First-principles data

An O atom (neighbours Ga at 1.77 Å (which has 4 O), Zn at 1.93 Å (4 O), Zn at 2.06 Å (4 O)) in amorphous Ga-Zn oxide (Ga:Zn = 1:1) (defect-free, quenched sample 2, 1 eV broadening, energy scale calibrated to ZnO's measured peak) was studied in LAK with a full core hole on r²SCAN geometries (remark: such values missed their lab check; a learned potential made the glass), where its onset of the O K-edge absorption (where the cross-section reaches 0.25 Mb) equals 531.75 eV, its centroid of the O K-edge absorption (over 528 to 548 eV) equals 538.71 eV, its peak energy of the O K-edge absorption (1st of 4 peaks) equals 533.9 eV, its peak energy of the O K-edge absorption (2nd of 4 peaks) equals 535.7 eV, its peak energy of the O K-edge absorption (3rd of 4 peaks) equals 539.1 eV and its peak energy of the O K-edge absorption (4th of 4 peaks) equals 544.6 eV. Within r²SCAN with a full core hole, an O atom (of a hydroxyl; neighbours In at 2.15 Å (which has 5 O), In at 2.23 Å (5 O), In at 2.44 Å (6 O); H at 0.983 Å; 0.98 Å from the defect) at interstitial H (charge +1; as a hydroxyl; nearest metals In at 2.6 Å, In at 2.8 Å, In at 2.9 Å, In at 2.9 Å and In at 3.1 Å) in In-Zn-O in the amorphous phase (In:Zn at. ratio 5:1) (1 eV broadening, energy scale calibrated to ZnO's measured peak) (remark: such values missed their lab check; a learned potential made the glass) is found to have an onset of the O K-edge absorption (where the cross-section reaches 0.25 Mb) of 533.26 eV, a centroid of the O K-edge absorption (over 528 to 548 eV) of 539.28 eV, a peak energy of the O K-edge absorption (1st of 3 peaks) of 535.6 eV, a peak energy of the O K-edge absorption (2nd of 3 peaks) of 538.7 eV and a peak energy of the O K-edge absorption (3rd of 3 peaks) of 546.1 eV. Within r²SCAN with half a core hole, an O atom (of a hydroxyl; neighbours Zn at 2.05 Å (which has 4 O), Zn at 2.12 Å (4 O), In at 2.25 Å (6 O); H at 0.971 Å; 0.97 Å from the defect) at interstitial H (charge +1; as a hydroxyl; nearest metals Zn at 2.4 Å, Zn at 2.5 Å, In at 2.7 Å, In at 2.7 Å and Zn at 3.0 Å) in amorphous In-Zn oxide (In:Zn = 1:2) (1 eV broadening, energy scale calibrated to ZnO's measured peak) (remark: such values missed their lab check; a learned potential made the glass) is found to have an onset of the O K-edge absorption (where the cross-section reaches 0.25 Mb) of 533.89 eV, a centroid of the O K-edge absorption (over 528 to 548 eV) of 539.83 eV, a peak energy of the O K-edge absorption (1st of 2 peaks) of 536.9 eV and a peak energy of the O K-edge absorption (2nd of 2 peaks) of 539.5 eV. Within LAK with a full core hole on r²SCAN geometries, an O atom (neighbours Ga at 1.89 Å (which has 5 O), Zn at 2.02 Å (4 O), In at 2.04 Å (5 O)) in a-InGaZnO4 (low density, 5.53 g/cc) (defect-free, quenched sample 7, 1 eV broadening, energy scale calibrated to ZnO's measured peak) (remark: such values missed their lab check; a learned potential made the glass) is found to have an onset of the O K-edge absorption (where the cross-section reaches 0.25 Mb) of 531.67 eV, a centroid of the O K-edge absorption (over 528 to 548 eV) of 538.45 eV, a peak energy of the O K-edge absorption (1st of 3 peaks) of 533.5 eV, a peak energy of the O K-edge absorption (2nd of 3 peaks) of 536.9 eV and a peak energy of the O K-edge absorption (3rd of 3 peaks) of 539.5 eV. Within LAK with a full core hole on r²SCAN geometries, an O atom (of a hydroxyl; neighbours Ga at 1.90 Å (which has 4 O), Zn at 2.00 Å (5 O); H at 1.000 Å; 1.0 Å from the defect) at interstitial H (charge +1; as a hydroxyl; nearest metals Ga at 2.2 Å, Ga at 2.4 Å, Zn at 2.5 Å, In at 3.0 Å and In at 3.0 Å) in amorphous indium gallium zinc oxide with an atomic ratio of In:Ga:Zn = 3:2:1 (1 eV broadening, energy scale calibrated to ZnO's measured peak) (remark: such values missed their lab check; a learned potential made the glass) is found to have an onset of the O K-edge absorption (where the cross-section reaches 0.25 Mb) of 533.74 eV, a centroid of the O K-edge absorption (over 528 to 548 eV) of 539.64 eV and a peak energy of the O K-edge absorption (the only peak) of 539.1 eV. Within r²SCAN with half a core hole, an O atom (neighbours Ga at 1.76 Å (which has 4 O), Ga at 1.83 Å (5 O)) in amorphous Ga2O3 (defect-free, quenched sample 5, 1 eV broadening, energy scale calibrated to ZnO's measured peak) (remark: such values missed their lab check; a learned potential made the glass) is found to have an onset of the O K-edge absorption (where the cross-section reaches 0.25 Mb) of 531.45 eV, a centroid of the O K-edge absorption (over 528 to 548 eV) of 538.69 eV, a peak energy of the O K-edge absorption (1st of 5 peaks) of 535.1 eV, a peak energy of the O K-edge absorption (2nd of 5 peaks) of 536.6 eV, a peak energy of the O K-edge absorption (3rd of 5 peaks) of 542.0 eV and a peak energy of the O K-edge absorption (4th of 5 peaks) of 545.3 eV. An O atom (neighbours Ga at 1.88 Å (which has 5 O), In at 2.06 Å (6 O), In at 2.17 Å (6 O); 3.12 Å from the defect) at an O vacancy (charge 0; the missing O was bonded to 3 Ga; nearest metals Ga at 1.5 Å, Ga at 1.5 Å, Ga at 2.4 Å, Ga at 3.0 Å and Ga at 3.0 Å) in In-Ga-O in the amorphous phase (In:Ga at. ratio 1:2) (1 eV broadening, energy scale calibrated to ZnO's measured peak) was studied in r²SCAN with a full core hole (remark: such values missed their lab check; a learned potential made the glass), where its onset of the O K-edge absorption (where the cross-section reaches 0.25 Mb) equals 531.38 eV, its centroid of the O K-edge absorption (over 528 to 548 eV) equals 538.80 eV, its peak energy of the O K-edge absorption (1st of 5 peaks) equals 532.6 eV, its peak energy of the O K-edge absorption (2nd of 5 peaks) equals 534.4 eV, its peak energy of the O K-edge absorption (3rd of 5 peaks) equals 537.1 eV and its peak energy of the O K-edge absorption (4th of 5 peaks) equals 540.7 eV. An O atom (neighbours Zn at 1.92 Å (which has 4 O), Zn at 1.92 Å (3 O), Zn at 1.99 Å (4 O), Zn at 2.08 Å (4 O)) in Ga-Zn-O in the amorphous phase (Ga:Zn at. ratio 1:5) (defect-free, quenched sample 5, 1 eV broadening, energy scale calibrated to ZnO's measured peak) was studied in LAK with a full core hole on r²SCAN geometries (remark: such values missed their lab check; a learned potential made the glass), where its onset of the O K-edge absorption (where the cross-section reaches 0.25 Mb) equals 532.00 eV, its centroid of the O K-edge absorption (over 528 to 548 eV) equals 538.50 eV, its peak energy of the O K-edge absorption (1st of 2 peaks) equals 537.3 eV and its peak energy of the O K-edge absorption (2nd of 2 peaks) equals 542.5 eV.